Mg3V2O8 in R-3m; HSE06; calculated band-gap energy: 4.98 eV [measured: Mg3V2O8 (Cmce): optical gap = 3.85 eV (fundamental absorption boundary, optical absorption)]
Tl2CuAu3Se3 in P2/c; r2SCAN+rVV10; mean atomic volume: 24.0 Å3/atom
Mg4Pt2As in P4/mmm, no spin; r²SCAN; ρ: 7.36 g cm⁻³; E_coh: 3.76 eV atom⁻¹; DOS(EF): 0.31 per eV per atom
petedunnite (CaZnSi2O6) in C2/c; PBE; ΔHf: -2.60 eV atom⁻¹